crystal, functional, density [g/cm³], energy above competing phases [meV/atom], cohesive energy [eV/atom], states at Fermi level [per eV per atom]
tetragonal Heusler MnRh2Sb, r2SCAN+rVV10, 10.50, 21, 4.99, 0.32